Calculated properties

| Crystal | Case | Theory | Remark | Result |
|---|---|---|---|---|
| GeSe2 in non-crystalline form | reaction Ge-Se + H2O → Ge-OH + H-Se of one molecule with one Ge-Se bond, at one 2.4 Å bond picked for a low product, with the attacked Ge bonded to 4 Se, and the leaving Se to 1 Se and 1 Ge at an angle of 108° to the bond | r2SCAN+rVV10 | a learned potential made the glass; a higher saddle may lie on the way | zero-point energy (ZPE) contribution to the transition state energy, referenced to the isolated molecule and the empty glass 0.04 eV |
| Zn2SiO4 in non-crystalline form | reaction Zn-O + H2 → Zn-H + H-O of one molecule with one Zn-O bond, reacting bond 2.01 Å, picked for a low product, attacked Zn CN(O) = 5, leaving O CN = 1 Si + 2 Zn, angles to the bond 95°/140° | r2SCAN+rVV10 | a learned potential made the glass; other bonds change too; reducing the cations instead may be far more favourable | zero-point energy (ZPE) contribution to the transition state energy, referenced to the isolated molecule and the empty glass 0.11 eV; change in zero-point energy on reaction (from the free molecule and the empty glass) 0.22 eV |
| GeO2 in non-crystalline form | reaction Ge-O + HCl → Ge-Cl + H-O of one molecule with one Ge-O bond, at a typical Ge–O–Ge linkage of 126°, breaking bond 1.75 Å, target Ge bonded to 4 O, leaving O to 2 Ge | r2SCAN+rVV10 | a learned potential made the glass; the highest of 2 saddles | zero-point energy (ZPE) contribution to the transition state energy, referenced to the isolated molecule and the empty glass 0.05 eV |
| fluorosilicate glass (SiOF) with 7% F (modelled as Si36F8O68) | reaction Si-O + H2S → Si-SH + H-O of one molecule with one Si-O bond, at one 1.59 Å bond picked as typical, with the attacked Si bonded to 1 F and 3 O, and the leaving O to 2 Si at an angle of 153° to the bond | r2SCAN+rVV10 | the glass is a bond-switching model; rough, as the saddle's unstable mode wasn't resolved; the attacked bond doesn't fully break | zero-point energy (ZPE) contribution to the transition state energy, referenced to the isolated molecule and the empty glass 0.08 eV |
| α-cristobalite SiO2(101) with a single-silanol surface concentration of 4.9 × 10¹⁴ cm⁻² | reaction Mg-O-H* + AlMe3 → Mg-O-AlMe2* + CH4 (next cycle's ligand exchange; following O-H* + MgCp2 → O-Mg(C5H5)* + CpH and then O-Mg(C5H5)* + H2O → O-Mg(OH)* + CpH; the grafted Mg is bonded to two O and one OH of the surface), simulation box cross-sectional area: 1.63 nm2 | r2SCAN+rVV10 | the reference surface relaxed to a lower form; the starting fragment isn't quite the equation's; the surface rearranged as it relaxed | ZPE contribution to the barrier height measured from the separated reactants -0.10 eV; ZPE correction to the reaction energy from separated reactants to separated products -0.03 eV |
| TeO2 in non-crystalline form | reaction Te-O + H2O → Te-OH + H-O of one molecule with one Te-O bond, for cleavage of one 2.13 Å bond selected for a low transition-state energy, where the attacked Te has 4 O neighbors and the departing O has 2 Te neighbors, with an Te–O–Te angle of 112° | r2SCAN+rVV10 | a learned potential made the glass; a higher saddle may lie on the way | zero-point energy (ZPE) contribution to the transition state energy, referenced to the isolated molecule and the empty glass 0.00 eV |
| amorphous SiC:H dielectric whose H atomic fraction is 42% (represented by Si40C44H60) | reaction Si-C + H2S → Si-SH + H-C of one molecule with one Si-C bond, one 1.89 Å Si–C bond selected for low product energy, attacked Si with 4 C neighbours, leaving C with 1 H and 3 Si neighbours at 84°, 113° and 116° to the bond | r2SCAN+rVV10 | the glass is a bond-switching model; the highest of 2 saddles; rough, as the saddle's unstable mode wasn't resolved | zero-point energy (ZPE) contribution to the transition state energy, referenced to the isolated molecule and the empty glass 0.06 eV |
| H-passivated InN(000-1) | reaction SiH2(g) + H* → SiH3* (insertion in a surface bond) at a surface N atom, H coverage of 3/4 monolayer, surface supercell of 1.30 nm² | r2SCAN+rVV10 | a structure isn't fully relaxed | zero-point vibrational energy (ZPVE) correction to the TS energy, relative to the separated reactants -0.03 eV; ZPE correction to the adsorption energy of the unreacted adsorbed state 0.16 eV; zero-point energy correction to the reaction energy from the separated reactants to the product 0.09 eV |
| Nb2O5 in non-crystalline form | reaction Nb-O + H2S → Nb-SH + H-O of one molecule with one Nb-O bond, at a typical Nb–O–Nb linkage of 141°, breaking bond 2.01 Å, target Nb bonded to 5 O, leaving O to 2 Nb | r2SCAN+rVV10 | a learned potential made the glass; the attacked bond doesn't fully break | zero-point energy (ZPE) contribution to the transition state energy, referenced to the isolated molecule and the empty glass 0.02 eV; change in zero-point energy on reaction (from the free molecule and the empty glass) 0.14 eV |
| a-SiO2 with OH:Si = 1:6 (Si36O75H6 cell) | reaction Si-O + HBr → Si-Br + H-O of one molecule with one Si-O bond, for cleavage of one 1.63 Å bond selected for a low transition-state energy, where the attacked Si has 4 O neighbors and the departing O has 2 Si neighbors, with an Si–O–Si angle of 136° | r2SCAN+rVV10 | the glass is a bond-switching model; rough, as the saddle's unstable mode wasn't resolved | zero-point energy (ZPE) contribution to the transition state energy, referenced to the isolated molecule and the empty glass 0.05 eV |